Simulation summary

formula & symmetry & theory & atomic volume [Å3/atom] \\
\hline
Zr12Cu3Ni & I4/mmm & r²SCAN+rVV10 & 19.9 \\
Ti2WMoCo8 & P3m1 & SevenNet-l3i5 (machine-learned potential) & 12.1 \\